* Cu1 Ir9 V2 (P4/mmm), neutral missing Ir atom (site 4 of 4), 48-atom simulation cell: optB86b-vdW D(E) averaged from about 0.4 eV below to about 0.4 eV above E_F 0.819 states/eV per atom
* Au1 Cu2 Mg1 (P4/mmm): HISS D(E) averaged from about 0.4 eV below to about 0.4 eV above E_F 0.238 states/eV per atom
* gamma-MoC (P-6m2), Zr substituting for Mo, 1 in 18: rMS-RPBEl D(E) averaged from about 0.4 eV below to about 0.4 eV above E_F 0.297 states/eV per atom
* L12 TiIr3 (Pm-3m), substitutional Cr impurity at the Ti site, sublattice concentration 1/8: r²SCAN D(E) averaged from about 0.4 eV below to about 0.4 eV above E_F 0.644 states/eV per atom
* Pd3 Pt4 Ru1 (I4/mmm), neutral missing Pd atom (next to 8 Pt and 4 Ru), 32-atom simulation cell: r2SCAN+SOC D(E) averaged from about 0.4 eV below to about 0.4 eV above E_F 1.263 states/eV per atom
* La5Pt2 (C2/c): WC D(E) averaged from about 0.4 eV below to about 0.4 eV above E_F 1.201 states/eV per atom
* Ca2 Ir3 Rh1 (R-3m): OFR2 D(E) averaged from about 0.4 eV below to about 0.4 eV above E_F 0.938 states/eV per atom
* Ca1 Sr2 Zn9 (C2/m): GGA-PBEsol D(E) averaged from about 0.4 eV below to about 0.4 eV above E_F 0.467 states/eV per atom
* Au4 Ti1 (C2/m): WC D(E) averaged from about 0.4 eV below to about 0.4 eV above E_F 0.732 states/eV per atom
* Ba1 La1 O1 (P4/nmm), neutral missing O atom, 24-atom simulation cell: HSE D(E) averaged from about 0.4 eV below to about 0.4 eV above E_F 0.980 states/eV per atom
* Se8 Ta1 Ti1 Zr2 (C2/m): GFN1-xTB (tight binding) (remark: doubtful: it relaxed to a cell whose proportions differ from the given one's by over 8%) D(E) averaged from about 0.4 eV below to about 0.4 eV above E_F 1.067 states/eV per atom
* Au1 Mo1 Ti2 (Fm-3m), neutral missing Au atom, 32-atom simulation cell: r²SCAN D(E) averaged from about 0.4 eV below to about 0.4 eV above E_F 0.748 states/eV per atom